DFT results

Compound	Symmetry	Method	Lowest optical phonon at the zone centre (negative if imaginary) [cm⁻¹]
Al6WNbNi4	C2/m, no. 12	DFT-r2SCAN	61.72